{"compound": "elementary step SiBrN(CH3)2* + * → SiN(CH3)2* + Br* on TaSi2(10-12) with Si termination", "method": "harmonic transition-state theory on optB88-vdW//rev-vdW-DF2", "remark": "the same calculation in rev-vdW-DF2 missed its lab check on barriers", "log₁₀ of the forward rate constant k_f (s⁻¹) at 200 °C": 7.3, "log₁₀ of the forward rate constant k_f (s⁻¹) at 300 °C": 8.3, "log₁₀ of the forward rate constant k_f (s⁻¹) at 400 °C": 9.1, "log10 of the reverse rate coefficient in s⁻¹ per surface site at 300 °C, for unit coverages of the reacting species": 5.5}
{"compound": "OH-terminated amorphous SiO2 (4.1 OH nm⁻²)", "system": "full inhibitor layer of pivalic acid (bound by tBuCOOH + OH* → C5H9O2* + H2O), 1.45 nm² cell, 2.8 molecules per nm²", "method": "HSE06-D3(BJ)//r2SCAN+rVV10", "remark": "r2SCAN+rVV10 missed its lab check on layers' densities and losses; one patch of a glass that a learned potential made; the slab has a lower form", "average reaction energy per molecule [eV]": -0.06, "reaction energy for refilling the vacancy left by the most weakly bound molecule [eV]": 0.00}
{"compound": "amorphous In-Ga-Zn-O (In:Ga:Zn = 2:2:1)", "system": "Zn atom (bonded to 4 O at 1.89 to 1.99 Å), defect-free, quenched sample 6", "method": "r2SCAN", "remark": "such values missed their lab check; a learned potential made the glass; the sign means little, as η is near 1", "⁶⁷Zn quadrupole coupling constant (C_Q) [MHz]": 11.9, "η (EFG)": 0.91}
{"compound": "clean MgO(100)", "system": "O atom (bonded to Mo, and to Mg of the surface; O-Mo 1.72 Å, O-surface Mg 2.13 Å) of intact adsorbed MoO2Cl2, coverage 0.71 per nm²", "method": "r2SCAN ΔSCF on r2SCAN+rVV10 geometries", "remark": "its lab check passed, but had no case like this; a bond of the surface opens", "initial-state component of the O 1s binding energy shift with respect to the substrate line [eV]": 2.45}
{"compound": "theta-CuGa2", "space_group": "P4/mmm", "method": "PBEsol", "remark": "not checked against measurements", "G/A (ballistic) across (001) [×10¹⁵ S/m²]": 0.651, "G/A (ballistic) across (100) [×10¹⁵ S/m²]": 0.800, "G/A (ballistic) across (110) [×10¹⁵ S/m²]": 0.833, "G/A (ballistic) across (101) [×10¹⁵ S/m²]": 0.780, "G/A (ballistic) across (111) [×10¹⁵ S/m²]": 0.829, "orientation-averaged ballistic conductance per unit area [×10¹⁵ S/m²]": 0.777}
{"compound": "3-layer stack of H-MoTe2 in AbA BcB AbA stacking", "system": "sites lettered from the bottom, anions in capitals, doped by two symmetric gates, carriers at 300 K, atoms held fixed", "method": "rev-vdW-DF2", "remark": "not checked against measurements", "fraction of the 2DHG in layer 1 from the bottom at sheet density p_s = 0.3×10¹³ cm⁻²": 0.19, "fraction of the 2DHG in layer 2 from the bottom at sheet density p_s = 0.3×10¹³ cm⁻²": 0.61, "fraction of the 2DHG in layer 3 from the bottom at sheet density p_s = 0.3×10¹³ cm⁻²": 0.19, "proportion of carriers residing in layer 1 from the bottom for a total sheet electron density of 0.3×10¹³ cm⁻²": 0.30, "proportion of carriers residing in layer 2 from the bottom for a total sheet electron density of 0.3×10¹³ cm⁻²": 0.40, "proportion of carriers residing in layer 3 from the bottom for a total sheet electron density of 0.3×10¹³ cm⁻²": 0.30}
{"compound": "hafnium dioxide", "space_group": "Pca2_1", "system": "nickel at an interstitial site, in the lowest form on its migration path", "method": "PBEsol", "remark": "not checked against measurements", "relaxation volume in charge state +2 with the Fermi level at the valence band maximum [Å3]": 9.9, "defect relaxation volume in charge state +2 at E_F = E_CBM [Å3]": 13.5}
{"compound": "isolated neutral F–Cr atom pair", "system": "lowest electronic state found, relative to the separate atoms", "method": "scalar-relativistic CCSD(T)", "remark": "not checked against measurements", "pair potential V(r) at r = 0.125 Å [eV]": 10609.1, "pair potential V(r) at r = 0.15 Å [eV]": 7711.5, "pair potential V(r) at r = 0.25 Å [eV]": 2732.1, "pair potential V(r) at r = 0.3 Å [eV]": 1816.4, "pair potential V(r) at r = 0.35 Å [eV]": 1274.9, "pair potential V(r) at r = 0.4 Å [eV]": 916.4}
{"compound": "aqueous Si(GeH3)(OH)2-GeH3 + HF2⁻ reaction (Si–Ge cleavage, SiGe cluster model)", "system": "3 further explicit waters, etchant at 1 mol/L, associative path", "method": "PBE0-D3(BJ)/SMD//B3LYP-D4", "remark": "this method missed its lab check", "Gibbs energy change ΔG for forming the prereaction complex from the separated reactants at 25 °C [kJ mol⁻¹]": 12.3, "free energy of the Si–F bond-forming transition state TS1 relative to the isolated reactants at 25 °C [kJ mol⁻¹]": 56.3, "free energy of intermediate 1 (adduct) at 25 °C with respect to the separated reactants [kJ mol⁻¹]": 37.3, "G(TS2) − G(separated reactants) for the Si–Ge bond-breaking step at 25 °C [kJ mol⁻¹]": 41.0, "Gibbs energy of the 2nd intermediate with respect to the infinitely separated reactants at 25 °C (bond ruptured, new group attached to the centre) [kJ mol⁻¹]": 20.1, "relative Gibbs energy of the third transition state (hydrogen transfer, 25 °C, separated reactants = 0) [kJ mol⁻¹]": 32.9}
{"compound": "dissociative (e,2e) reaction of gas-phase FeCl leading to Cl⁺ and atomic Fe", "method": "ωB97M-V//ωB97X-D3(BJ)", "remark": "not checked against measurements; a ground state's spin is unsure", "thermochemical threshold at 0 K [eV]": 16.32}
{"compound": "W(110) (clean surface)", "system": "reaction Hf(NMe2)4 → Hf(NMe2)3* + NMe2* (Hf(NMe2)4 = tetrakis(dimethylamido)hafnium) at a full inhibitor layer of 1,3-diisopropylimidazol-2-ylidene (bound by IiPr → C9H15N2* + ½ H2; 1.3 per nm²), 1.48 nm² cell", "method": "rev-vdW-DF2//r2SCAN+rVV10", "remark": "not checked against measurements", "reaction energy before product desorption, relative to the separated reactants [eV]": -0.74}
{"compound": "otherwise hydrogen-covered germanium (001)-(2×1) surface", "system": "reaction SiH2Cl2(g) → SiH2Cl* + Cl* (dissociative adsorption; SiH2Cl goes to the Ge atom and Cl to the Sn atom) at the two atoms of one dimer (bare Ge and bare Sn), 2.56 nm² cell", "method": "HSE06-D3(BJ)//r2SCAN+rVV10", "remark": "r2SCAN+rVV10 missed its lab check on barriers; a barrierless path may exist", "activation barrier from the adsorbed state [eV]": 0.65, "saddle-point energy relative to the separated reactants [eV]": 0.03, "activation energy for the back reaction [eV]": 1.64, "effective energy barrier (largest climb from any state to any later state on the path) [eV]": 0.65}